Simulation summary

* RhZrNb$_2$Se$_6$ (rhodium zirconium niobium selenide) (space group P6$_3$22): r²SCAN total magnetic moment per atom 0.00 μB/atom
* Cs3Mn5O12 (space group P1): r2SCAN+U (remark: the magnetic order is undecided) total magnetic moment per atom 0.30 μB/atom
* AuO$_5$TeTl$_3$ (space group P$\bar{1}$): r²SCAN total magnetic moment per atom 0.00 μB/atom
* ClMo$_3$Se$_3$ (space group R$\bar{3}$): r2SCAN+rVV10 total magnetic moment per atom 0.00 μB/atom
* RbLuHfO4 (space group Pnma): HSEsol total magnetic moment per atom 0.00 μB/atom
* W2CoOsB2 (space group Pmc21): r²SCAN total magnetic moment per atom 0.00 μB/atom
* HfCo6Be6 (space group Immm): r²SCAN total magnetic moment per atom 0.00 μB/atom
* BaFe2O4 (space group P6322): GGA-PBE total magnetic moment per atom 0.00 μB/atom
* carbon nitride imide (C$_2$HN$_3$): r²SCAN total magnetic moment per atom 0.00 μB/atom
* BaFeNO (space group Cmcm): r2SCAN+rVV10 total magnetic moment per atom 0.00 μB/atom
* thallium trichlorostannate (space group Pnma): GGA-PBE total magnetic moment per atom 0.00 μB/atom
* W$_2$CoIr$_4$Ga intermetallic (space group P4/mmm): r²SCAN total magnetic moment per atom 0.00 μB/atom